| Crystal | Case | Functional | Remark | Result |
|---|---|---|---|---|
| Fe6 cluster adsorbed on clean MgO(100) | minimum-energy piled-up or vertical arrangement | r²SCAN+rVV10 | - | r_min(Fe-Fe) within the cluster 2.26 Å; shortest interatomic distance to O in the surface 1.93 Å; cluster net charge from Bader analysis -0.23 e; Σm_Hirshfeld over the cluster atoms (spin only) 17.9 μB; metal–support adhesion energy of the whole cluster, with the free cluster held in its adsorbed shape (positive if bound) 3.47 eV |
| cluster of 4 Fe atoms on a single layer of 1T-PtSe2 | most stable isomer lying flat on the surface | r²SCAN+rVV10 | the flat form isn't level | r_min(Fe-Fe) within the cluster 2.25 Å; shortest interatomic distance to Se in the surface 2.45 Å; cluster net charge from Bader analysis 1.51 e; Σm_Hirshfeld over the cluster atoms (spin only) 12.7 μB; metal–support adhesion energy of the whole cluster, with the free cluster held in its adsorbed shape (positive if bound) 4.54 eV |